monoclinic hafnium oxide, titanium substituting for hafnium neighboring a hydrogen interstitial defect (Ti$_{Hf}$–H$_{i}$), charge 0, spin 1/2, about C1 symmetry, nucleus: Hf with 7 O at 2.06 to 2.25 Å, 3.32 Å from the atom with the most spin | DD-PBE0 on HSE06 geometries (remark: hardly checked against measurements for such a metal; the isotropic part lacks core polarization) | ¹⁷⁷Hf isotropic hyperfine parameter a$_{iso}$ 9.62 MHz | b(¹⁷⁷Hf) in A∥ = a + 2b -0.23 MHz